Computed values

formula	space group	case	method	remark	result
Heusler CeAu2In (1 0 0)	-	terminated by half a plane of Au over CeIn	r2SCAN	-	tensile surface stress averaged over directions 0.1 N/m
tetragonal copper magnesium gallium sulfide CuMg2GaS4	I-42m	Mg_{Ga}	r²SCAN with HSE06 band edges	further charges may be stable	unpaired electrons (charge 0) 1; unpaired electrons (charge -1) 0.00
monoclinic Mo-Al compound MoAl3 (5 1 -2)	C2/m	terminated by MoAl3 over MoAl3	r2SCAN	-	outer atoms move out from slab middle (Mo) -0.12 Å
ScGa7N8	Cm	N on Ga's site, site 4b at 0.34 0.25 0.17, in the growth that favours it most	r²SCAN with HSE06 band edges	further charges may be stable	formation energy with Fermi level at valence band top (charge +2) 5.01 eV; formation energy with Fermi level at valence band top (charge +1) 6.30 eV; formation energy with Fermi level at valence band top (charge 0) 7.97 eV; formation energy with Fermi level at valence band top (charge -1) 10.35 eV; formation energy with Fermi level at valence band top (charge -2) 14.12 eV